Within DFT-r2SCAN, ScZr6N8 in Fm-3m is found to have an atomic volume of 12.5 A^3/atom.